Simulation summary

When the reaction MoH(C5H5)2* + H2 → MoH2(C5H5)2* + H* (with that H on an atom that held the fragment, and then MoC10H12 leaves to the gas) on a-SiO2/O-MoH(C5H5)2* with 4.1 OH nm⁻², formed via O-H* + MoCp2H2 → O-MoH(C5H5)2* + H2 (1.45 nm² cell, gas at 10 Pa) is calculated with transition-state theory on ωB97M-V//r²SCAN+rVV10 (remark: not checked against measurements; an approximate top, which may be no true saddle; one patch of a glass that a learned potential made; the precursor's own reaction is doubtful; the slab has a lower form), the Arrhenius activation energy of the surface reaction starting from the adsorbed state at 250 °C is 1.26 eV, the log10 of the forward rate constant from the adsorbed state (s⁻¹) at 250 °C is -0.5, the common logarithm of the rate coefficient for the reverse process (per second) at 250 °C is 1.0 and the log10 of the reaction probability per impingement at T = 250 °C is -13.2.

When the reaction [C4H9S]* + LaCp3 → C5H5* + [C4H9S]La(C5H5)2* (LaCp3 = tris(cyclopentadienyl)lanthanum) at a full inhibitor layer of butanethiol (bound by BuSH + OH* → C4H9S* + H2O; 3.3 per nm²) on amorphous HfO2 surface with an OH density of 6.7 nm⁻² (1.19 nm² cell, gas at 10 Pa) is calculated with transition-state theory on HSE06-D3(BJ)//r²SCAN+rVV10 (remark: not checked against measurements; an unconfirmed saddle; one patch of a glass that a learned potential made; with estimated vibrations), the Arrhenius activation energy of the surface reaction starting from the adsorbed state at 250 °C is 1.22 eV, the log10 of the forward rate constant from the adsorbed state (s⁻¹) at 250 °C is 1.3 and the log₁₀ of the forward reaction rate per surface site (s⁻¹) at 250 °C, back reaction ignored is -2.1.

When the reaction Hf(MeCp)2Me(OMe) → C14H19HfO* + H* (by C-H scission; Hf(MeCp)2Me(OMe) = methoxo(methyl)bis(methylcyclopentadienyl)hafnium) at a full inhibitor layer of butanethiol (bound by BuSH → C4H9S* + ½ H2; 6.1 per nm²) on clean (110) surface of tungsten (1.48 nm² cell, gas at 10 Pa) is calculated with transition-state theory on rev-vdW-DF2//r²SCAN+rVV10 (remark: not checked against measurements; from a constrained structure, not a true saddle; with estimated vibrations), the Arrhenius activation energy of the surface reaction starting from the adsorbed state at 250 °C is 7.58 eV, the log10 of the forward rate constant from the adsorbed state (s⁻¹) at 250 °C is -62.4 and the log10 of the reaction probability per impingement at T = 250 °C is -77.5.

When the reaction O-H* + HfCl4 → O-HfCl3* + HCl at a full inhibitor layer of 3-hexyne (bound by hexyne + H* → C6H11*; 2.8 per nm²) on Cu2O(100) with 5.6 bridging OH per nm² (a model of copper's native oxide) (1.43 nm² cell, gas at 10 Pa) is calculated with transition-state theory on HSE06-D3(BJ)//r²SCAN+rVV10 (remark: not checked against measurements; a higher saddle may lie on the way; an unconfirmed saddle; the rate leaves out the wait in a deeper state, so may be far too fast; with estimated vibrations), the Arrhenius activation energy of the surface reaction starting from the adsorbed state at 250 °C is 0.92 eV, the log10 of the forward rate constant from the adsorbed state (s⁻¹) at 250 °C is 4.2 and the log10 of the reaction probability per impingement at T = 250 °C is -0.5.

When the reaction Ru(C6H6)(chd) → C12H13Ru* + H* (by C-H scission; Ru(C6H6)(chd) = (benzene)(1,3-cyclohexadiene)ruthenium) at a full inhibitor layer of butanethiol (bound by BuSH → C4H9S* + ½ H2; 6.1 per nm²) on clean (111) surface of copper (1.48 nm² cell, gas at 10 Pa) is calculated with transition-state theory on r²SCAN+rVV10 (remark: not checked against measurements; a surface atom is drawn up, over an unknown barrier; from a constrained structure, not a true saddle; with estimated vibrations), the Arrhenius activation energy of the surface reaction starting from the adsorbed state at 250 °C is 4.78 eV, the log10 of the attempt frequency for reaction from the adsorbed state in s⁻¹ at 250 °C is 13.5, the log10 of the forward rate constant from the adsorbed state (s⁻¹) at 250 °C is -32.5 and the log10 of the reaction probability per impingement at T = 250 °C is -47.9.

When the reaction [CH3O3S]* + Mo(CO)6 → [CH3O3S]Mo(CO)5* + CO at a full inhibitor layer of methanesulfonic acid (bound by MeSO3H → CH3SO3* + ½ H2; 5.6 per nm²), less one molecule per cell, on bare TiN(100) (1.78 nm² cell, gas at 10 Pa) is calculated with transition-state theory on r²SCAN+rVV10 (remark: not checked against measurements; with estimated vibrations), the Arrhenius activation energy of the surface reaction starting from the adsorbed state at 250 °C is 1.38 eV, the log10 of the attempt frequency for reaction from the adsorbed state in s⁻¹ at 250 °C is 10.6, the log10 of the forward rate constant from the adsorbed state (s⁻¹) at 250 °C is -2.7, the common logarithm of the rate coefficient for the reverse process (per second) at 250 °C is 3.9, the EA (Arrhenius) for volatile product desorption at 250 °C is 0.93 eV and the lg(A/s⁻¹), desorption of the gaseous product, T = 250 °C is 17.4.

We ran transition-state theory on HSE06-D3(BJ)//r²SCAN+rVV10 on the reaction Ru(EtCp)* + H2 → RuH(EtCp)* + H* (with that H on an atom that held the fragment) on a-Al2O3/O-Ru(EtCp)* with 7.2 OH nm⁻², formed via O-H* + Ru(EtCp)(NC4H4) → O-Ru(EtCp)* + pyrrole (1.11 nm² cell, gas at 10 Pa) (remark: not checked against measurements; one patch of a glass that a learned potential made; the precursor's own reaction is doubtful; the reference surface relaxed to a lower form; the slab has a lower form) and found that its Arrhenius activation energy of the surface reaction starting from the adsorbed state at 250 °C is 1.00 eV, its log10 of the forward rate constant from the adsorbed state (s⁻¹) at 250 °C is 3.5, its common logarithm of the rate coefficient for the reverse process (per second) at 250 °C is 12.8 and its log₁₀ of the forward reaction rate per surface site (s⁻¹) at 250 °C, back reaction ignored is -5.0.

When the reaction Ru(EtCp)2 → C14H17Ru* + H* (by C-H scission; Ru(EtCp)2 = bis(ethylcyclopentadienyl)ruthenium) at a full inhibitor layer of butanethiol (bound by BuSH + OH* → C4H9S* + H2O; 4.1 per nm²) on amorphous MoO3, OH coverage 4.1 nm⁻² (native MoOx model) (1.46 nm² cell, gas at 10 Pa) is calculated with transition-state theory on HSE06-D3(BJ)//r²SCAN+rVV10 (remark: not checked against measurements; a higher saddle may lie on the way; a surface atom is drawn up, over an unknown barrier; from a constrained structure, not a true saddle; its electronic state is in doubt; one patch of a glass that a learned potential made; with estimated vibrations), the Arrhenius activation energy of the surface reaction starting from the adsorbed state at 250 °C is 2.20 eV, the log10 of the forward rate constant from the adsorbed state (s⁻¹) at 250 °C is -7.6, the common logarithm of the rate coefficient for the reverse process (per second) at 250 °C is 4.6 and the log₁₀ of the forward reaction rate per surface site (s⁻¹) at 250 °C, back reaction ignored is -13.7.

We ran transition-state theory on ωB97M-V//r²SCAN+rVV10 on the reaction N-H* + Hf(NMe2)4 → N-Hf(NMe2)3* + HNMe2 (Hf(NMe2)4 = tetrakis(dimethylamido)hafnium) on β-Si3N4(0001) slab with coverages of 6.0 nm⁻² for Si-H and 6.0 nm⁻² for NH (1.50 nm² cell, gas at 10 Pa) (remark: r2SCAN+rVV10 missed its lab check on sticking probabilities) and found that its Arrhenius activation energy of the surface reaction starting from the adsorbed state at 250 °C is 0.98 eV, its log10 of the forward rate constant from the adsorbed state (s⁻¹) at 250 °C is 0.5, its common logarithm of the rate coefficient for the reverse process (per second) at 250 °C is 12.2 and its log10 of the reaction probability per impingement at T = 250 °C is -11.5.

We ran transition-state theory on rev-vdW-DF2//r²SCAN+rVV10 on the reaction CCTBA → C12H9Co2O6* + H* (by C-H scission; CCTBA = dicobalt hexacarbonyl tert-butylacetylene) at a full inhibitor layer of aniline (bound by aniline → C6H6N* + ½ H2; 1.9 per nm²), less one molecule per cell, on clean (0001) surface of ruthenium (1.57 nm² cell, gas at 10 Pa) (remark: not checked against measurements; with estimated vibrations) and found that its Arrhenius activation energy of the surface reaction starting from the adsorbed state at 250 °C is 0.14 eV, its log10 of the forward rate constant from the adsorbed state (s⁻¹) at 250 °C is 11.7, its common logarithm of the rate coefficient for the reverse process (per second) at 250 °C is 6.5 and its log10 of the reaction probability per impingement at T = 250 °C is 0.0.

When the reaction O-H* + MoO2Cl2 → O-MoO2Cl* + HCl at a full inhibitor layer of 3-hexyne (bound by hexyne + H* → C6H11*; 2.7 per nm²), less one molecule per cell, on amorphous WO3 with an OH density of 4.1 nm⁻², as a model of native W oxide (1.46 nm² cell, gas at 10 Pa) is calculated with transition-state theory on optB88-vdW//r²SCAN+rVV10 (remark: not checked against measurements; one patch of a glass that a learned potential made; the top may be a constrained point on the way into the layer; with estimated vibrations), the Arrhenius activation energy of the surface reaction starting from the adsorbed state at 400 °C is 0.40 eV, the log10 of the forward rate constant from the adsorbed state (s⁻¹) at 400 °C is 9.0, the common logarithm of the rate coefficient for the reverse process (per second) at 400 °C is 12.3 and the log10 of the reaction probability per impingement at T = 400 °C is -3.2.